Calculated properties

| Formula | Space group | Case | Functional | Remark | Result |
|---|---|---|---|---|---|
| elemental silicon | Fd-3m | Si-site Zr at a full 60° dislocation, Burgers vector 1/2⟨110⟩, line along ⟨110⟩, glide plane (111), core structure: glide set, with a 5/7 ring and its core atoms paired along the line, one defect per 15.4 Å of line | dielectric-dependent r2SCAN hybrid on r2SCAN geometries | the same calculation in r2SCAN missed its lab check | binding energy to the dislocation (positive if they attract, charge 0) 1.68 eV |
| niobium metal | Im-3m | substitutional In (Nb site) at the 1/2⟨111⟩ dislocation of screw character, b = 1/2⟨111⟩, ξ ∥ ⟨111⟩, defect repeated periodically every 8.5 Å along the line | r2SCAN on PBEsol geometries | this method missed its lab check in other metals; only the best place tried, as it's hardly bound or is repelled | binding energy to the dislocation (positive if they attract) -0.09 eV |
| InP | F-43m | Sb on P's site at the In core of the 30° Shockley partial, Burgers vector 1/6⟨112⟩, line along ⟨110⟩, glide plane (111), core structure: glide set, with its core atoms paired along the line, one defect per 16.7 Å of line | HSE06 on r2SCAN geometries | the same calculation in r2SCAN missed its lab check in Si | binding energy to the dislocation (positive if they attract, charge 0) 0.33 eV |
| BAs | F-43m | Ge on B's site at the B core of the 30° Shockley partial, Burgers vector 1/6⟨112⟩, line along ⟨110⟩, glide plane (111), core structure: glide set, with its core atoms paired along the line, one defect per 13.5 Å of line | r²SCAN | this method missed its lab check in Si; the clean dislocation would itself be charged; includes the potential of a charged line, which depends on the cell | binding energy to the dislocation (positive if they attract, charge +1) 0.98 eV |
| tantalum metal | Im-3m | substitutional Rh on the Ta site at the 1/2⟨111⟩ 71° mixed dislocation, dislocation with b = 1/2⟨111⟩ lying along ⟨111⟩ in the (110) slip plane, defect–image distance 8.5 Å along the line | RPBE on PBEsol geometries | the same calculation in r2SCAN missed its lab check | binding energy to the dislocation (positive if they attract) 0.41 eV |
| GaAs | F-43m | Au on Ga's site at the As core of the Lomer edge dislocation, Burgers vector 1/2⟨110⟩, line along ⟨110⟩, glide plane (001), core structure: 5/7 ring, one defect per 16.0 Å of line | dielectric-dependent r2SCAN hybrid on r2SCAN geometries | the same calculation in r2SCAN missed its lab check in Si; includes the potential of a charged line, which depends on the cell; the crystal between the cell's cores is strongly sheared | binding energy to the dislocation (positive if they attract, Fermi level 47% of the way up the gap, charge -2 at the core and -1 in the bulk) 1.73 eV |
| carborundum | P63mc | Si-site Ge impurity at the basal 90° Shockley partial dislocation with C core, 4H polytype, Burgers vector 1/3⟨1-100⟩, line along ⟨11-20⟩, glide plane (0001), core structure: glide set, with the double-period reconstruction, one defect per 12.3 Å of line | r²SCAN | this method missed its lab check in Si | binding energy to the dislocation (positive if they attract, Fermi level 0.48 eV above the valence band) 0.27 eV; binding energy to the dislocation (positive if they attract, Fermi level 2.4 eV above the valence band) 0.27 eV |
| cadmium(II) telluride | F-43m | Na interstitial at the Cd-core 30° Shockley partial dislocation, Burgers vector 1/6⟨112⟩, line along ⟨110⟩, glide plane (111), core structure: glide set, unreconstructed, one defect per 18.5 Å of line | HSE06 on r2SCAN geometries | the same calculation in r2SCAN missed its lab check in Si; includes the potential of a charged line, which depends on the cell | binding energy to the dislocation (positive if they attract, Fermi level 0.38 eV above the valence band) -0.10 eV; binding energy to the dislocation (positive if they attract, Fermi level 1.46 eV above the valence band) 0.48 eV |